Computed values

| Crystal | Symmetry | System | Theory | Remark | Result |
|---|---|---|---|---|---|
| tetragonal NiVEuAs2 | I-4m2 | - | PBEsol+U | - | calculated energy band gap 0.0 eV |
| orthorhombic CdCuCsS2 | Cmme | - | AK13 | - | directionally averaged hole effective mass (harmonic mean) 2.129 m_0 |
| Sn3S2Se4 | P3m1 | +0.5% uniaxial strain along [0001] | HSE06+D3(BJ) | - | calculated energy band gap 1.3 eV |
| tetragonal TaLuO4 | I-4m2 | - | r2SCAN meta-GGA | doubtful | average electron effective mass 0.52 m_0 |
| In3Ga2AsP4 | Imm2 | - | r2SCAN meta-GGA | - | average electron effective mass 0.08 m_0 |
| tetragonal Zn2RhScLa2 | I4/mmm | - | HISS+SOC | - | density of electronic states g(E) within roughly 0.4 eV on either side of the Fermi level 0.674 states/eV per atom |
| orthorhombic GaZnPO | Pca2_1 | - | DFT (PBEsol) | - | lowest Γ-point phonon frequency excluding acoustic modes (imaginary reported as negative) 79.08 1/cm |
| orthorhombic Bi2In3ScO4 | Amm2 | - | DFT-LDA | - | volume 18 Å^3/atom |